Simulation summary

When C5 Ta4 Ti1 (Immm) is calculated with OFR2 (remark: doubtful: it includes the strain energy of another functional's geometry), the ΔHf is -0.81 eV atom⁻¹.
We ran MS-PBEl on As2 Ni5 Sn1 (Immm) (remark: doubtful: it includes the strain energy of another functional's geometry) and found that its ΔHf is -0.27 eV atom⁻¹.
We ran DFT (PBEsol) on AgCu4 (C2/m) and found that its ΔHf is 0.07 eV atom⁻¹.
When Co3 Cu5 Ru2 (P-6m2) is calculated with hybrid DFT (HSE06) (remark: doubtful: it includes the strain energy of another functional's geometry), the ΔHf is 0.16 eV atom⁻¹.